Simulation summary

harmonic transition-state theory on rev-vdW-DF2 gives the reaction CCCCO* → CCC* + CO* on Ru(10-11) (remark: this method missed its lab check on barriers) a log10 of the forward rate coefficient in s⁻¹ at 200 °C of 9.2, a log10 of the forward rate coefficient in s⁻¹ at 300 °C of 10.0, a log10 of the forward rate coefficient in s⁻¹ at 400 °C of 10.5 and a log10 of the reverse rate constant in s⁻¹ at 300 °C, per site at unit coverages of 1.9.
RPBE ΔSCF on r²SCAN+rVV10 geometries predicts that a Ru atom (bonded to 4 O, and to Ir of the surface) of intact adsorbed RuO4 on adsorbate-free Ir (111) facet (coverage 0.98 per nm²) (remark: not checked against measurements; at best metastable, as a reacted form is lower; less sure for a transition metal in a compound) has a Ru 3d5/2 binding energy shift relative to Ru bonded to 4 O in gas-phase RuO4, with the work function of the adsorbate-free surface added of -7.42 eV.
PBE0-D3(BJ) predicts that the gas-phase reaction TaCl4(acac) → TaCl3(acac) + Cl (acac: acetylacetonato) has a Ta-Cl bond length to the leaving ligand in the reactant of 2.339 angstrom, a Σ(Wiberg-Mayer bond orders) to the leaving ligand of 0.88, a relaxed force constant of the dissociating bond of 188 N/m, a sum of Bader atomic charges over the leaving ligand in the reactant of -0.58 e and a vertical electronic dissociation energy (unrelaxed fragments) of 441 kJ mol⁻¹.
r2SCAN gives the H(i)-N(i) associate in GaN (gallium(III) nitride) (charge 0) a net atomic charge from Bader analysis for one N atom 0.5 Å from the center of the defect of -1.01 e, a net atomic charge from Bader analysis for one N atom 1.7 Å from the center of the defect of -1.10 e, a 2-atom average of the Ga net atomic charge (Bader) at 2.0 Å from the defect center of 1.62 e, a net atomic charge from Bader analysis for one Ga atom 2.4 Å from the center of the defect of 1.61 e, a net atomic charge from Bader analysis for one N atom 2.5 Å from the center of the defect of -1.61 e and a net atomic charge from Bader analysis for one N atom 2.6 Å from the center of the defect of -1.61 e.
LAK on r²SCAN geometries gives an O atom (bonded to 2 In and 2 Zn; 3.61 Å from the defect) at an O vacancy holding two H (charge +2; as one H on metal and a hydroxyl; the missing O was bonded to 3 In and 1 Zn; nearest metals In at 2.0 Å, In at 2.5 Å, In at 2.6 Å, Zn at 2.6 Å and In at 3.6 Å) in amorphous multicomponent oxide with In, Ga and Zn cations in a mole ratio of 5:1:3 (remark: such values missed their lab check; a learned potential made the glass) an electric quadrupole coupling constant C_Q of the O-17 nucleus of 2.43 MHz.
rev-vdW-DF2 on r²SCAN+rVV10 geometries predicts that the reaction Si-Si + H2 → Si-H + H-Si of one molecule with one Si-Si bond in non-crystalline SiC hydrogenated to 42 at.% H (cell formula Si40C44H60) (lowest found in a search over such bonds) (remark: barely checked against measurements; the glass is a bond-switching model; probably about 0.2 eV too low, to judge by coupled cluster on molecules) has an energy of the transition state with respect to the separated reactants (free molecule and glass) of 1.58 eV.
r²SCAN+rVV10 predicts that the band of the rock of CH3 bonded to Si (mixed with the antisymmetric Si-C stretch of CH3 bonded to Si; the 2nd highest in wavenumber of 3 such; 2 modes per cell) at the reacting site after the step O-H* + SiMe3(NMe2) → O-SiMe3* + HNMe2 on Ge(100)-(2×1), with one OH and one H on each dimer, and every OH on the same side of the row (1.3 nm² cell) (remark: the product may have lower forms) has an intensity-weighted harmonic frequency ΣI_iω_i/ΣI_i of 756 cm-1 and a harmonic wavenumber after deuteration (H → D) of 620 cm-1.
HISS predicts that H_i in low-density a-InGaZnO4 (ρ = 5.53 g/cm³) (168-atom sample no. 2) (remark: a learned potential made the glass; the activation energy is too high, to judge by measurements) has a percolation barrier for migration, referenced to the deepest site, charge +1 of 1.48 eV.